{"formula": "hexagonal CdSe (0001)A/Li2O (111)", "xc": "r2SCAN+rVV10", "ideal work of separation (W_sep) [J/m2]": 0.50, "shortest nearest-neighbor distance across the interface [Å]": 2.40, "potential step due to the interface dipole [eV]": 1.76}
{"formula": "SrZnO2 (001)/Bi2O3 (010)", "xc": "r2SCAN+rVV10", "ideal work of separation (W_sep) [J/m2]": 0.75, "shortest nearest-neighbor distance across the interface [Å]": 2.27, "potential step due to the interface dipole [eV]": 0.04}
{"formula": "Cu2S (101)/Sr2Nb2O7 (010)", "xc": "r2SCAN+rVV10", "ideal work of separation (W_sep) [J/m2]": 0.50, "shortest nearest-neighbor distance across the interface [Å]": 2.01, "potential step due to the interface dipole [eV]": 0.21}
{"formula": "GaSb/In0.125Al0.125Ga0.75As0.5Sb0.5 heterojunction (substrate: InP0.875Sb0.125(001))", "xc": "HSE06 with spin–orbit coupling", "CBM of In0.125Al0.125Ga0.75As0.5Sb0.5 relative to GaSb [eV]": -0.376, "VBM of GaSb relative to In0.125Al0.125Ga0.75As0.5Sb0.5 [eV]": 0.426, "theoretical band gap Eg of GaSb [eV]": 0.698, "theoretical band gap Eg of In0.125Al0.125Ga0.75As0.5Sb0.5 [eV]": 0.748}
{"formula": "amorphous Hf0.6Ge0.4O2 on a GaN substrate", "xc": "r2SCAN with hybrid band edges", "remark": "a learned potential made the glass", "valence band discontinuity (barrier for holes from GaN into Hf0.6Ge0.4O2) [eV]": 1.443}
{"formula": "Mg(OH)2 (0001)/TiN (100)", "xc": "r2SCAN+rVV10", "remark": "this method missed its lab check", "bulk static εr of the film material along the surface normal": 4.10, "optical dielectric constant of the film's bulk crystal along the film normal": 2.56}
{"formula": "GaAs/AlAs0.5625P0.4375 on GaAs(110)", "xc": "HSE06 with spin–orbit coupling", "CBM of AlAs0.5625P0.4375 relative to GaAs [eV]": -0.045, "VBM of GaAs relative to AlAs0.5625P0.4375 [eV]": 0.730, "theoretical band gap Eg of GaAs [eV]": 1.304, "theoretical band gap Eg of AlAs0.5625P0.4375 [eV]": 1.989}
{"formula": "Nb3Pt (110)/BaMoO3 (110)", "xc": "r2SCAN+rVV10", "ideal work of separation (W_sep) [J/m2]": 3.34, "shortest nearest-neighbor distance across the interface [Å]": 1.99, "CPD [eV]": 0.75}
{"formula": "ScIr2 on GaN(000-1)", "xc": "r2SCAN with HSE06 band edges", "remark": "this method failed its lab check", "φBn [eV]": -0.69, "φBp [eV]": 3.84}
{"formula": "Im-3m Cr(100) on I-42m Ag2BaGeS4(001)", "xc": "r2SCAN+rVV10 with HSE06 band edges", "remark": "this method failed a lab check: a barrier's change between two metals on one substrate", "φBn [eV]": 1.47, "φBp [eV]": 0.16}
{"formula": "Cr3C2 (001)/Li3TaO4 (001)", "xc": "r2SCAN+rVV10", "shortest nearest-neighbor distance across the interface [Å]": 2.02, "potential step due to the interface dipole [eV]": 1.89}
{"formula": "NiSb (0001)/CeO2 (111)", "xc": "r2SCAN+rVV10", "remark": "this method failed a lab check: work of separation", "ideal work of separation (W_sep) [J/m2]": 2.56}